Simulation summary

BaZrN₂ (P4/nmm, No. 129), (1 0 0) surface plane, film thickness 6.2 Å | LDA (remark: doubtful: it includes the strain energy of another functional's geometry) | surface energy: 1.29 J/m²
Al₃InGa₆P₁₀ (P1, No. 1) | HSE | volume: 20.9 Å³ per atom
Ca3RhCu (Pmmn), (100) surface, 12.6 Å film | r²SCAN | surface energy: 0.88 J/m²
Ba6PtNi (P-31c), Co substituting for Pt, 1 in 4 | GGA-PBEsol | density of states within about 0.4 eV of the Fermi level: 0.891 states/eV per atom